| formula | symmetry | system | functional | strain perpendicular to the (11-20) plane [%] |
|---|---|---|---|---|
| Zn3YPAs2 | P-6m2, no. 187 | +0.75% (11-20) biaxial strain | DFT-LDA | -0.689 |
| Ag2NaBr2I | P3m1, no. 156 | +2% (11-20) biaxial strain | GGA-PBEsol | -2.182 |
| Cs2SnBr3I3 | R3m | +2% biaxial strain in the (11-20) plane | r²SCAN | -1.048 |
| Fe3N | P6322 | -2% biaxial strain in the (11-20) plane | GGA-PBEsol | 1.899 |
| ZrBeSi | P63/mmc | -3% biaxial strain in the (11-20) plane | GGA-PBEsol | 1.313 |
| VZrBa2S6 | P-3m1, no. 164 | -0.75% (11-20) biaxial strain | GGA-PBE | 0.466 |
| NbTaC | P-3m1, no. 164 | -1.5% (11-20) biaxial strain | GGA-PBE | 1.040 |
| SnGe4STe4 | R3m, no. 160 | +1.5% (11-20) biaxial strain | rev-vdW-DF2 | -0.716 |
| Al4GaInN6 | P3m1, no. 156 | +1.6% (11-20) biaxial strain | GGA-PBEsol | -0.992 |
| NiCo2Ti2Si4 | P3m1, no. 156 | +0.75% (11-20) biaxial strain | GGA-PBEsol | -0.736 |
| hexagonal close-packed Ni | - | -2.4% (11-20) biaxial strain | GGA-PBEsol | 2.698 |